Computed values

DD-PBE0 on HSE06 geometries gives a pair made of substitutional vanadium on the Si site and H at an interstitial site in 4H-carborundum (4H polytype, charge -1, spin 1/2, on the hexagonal site of Si, about Cs symmetry, nucleus: V with 1 H at 1.66 Å and 4 C at 1.97 to 2.07 Å, part of the defect and with the most spin) (remark: not checked against measurements; a mean over unlike nuclei or directions; the sign means little, as η is near 1) a vanadium-51 quadrupolar coupling CQ of 10.1 MHz.